Simulation summary

monoclinic HfO2 in P21/c; optB88-vdW; average electron effective mass 1.26 m_0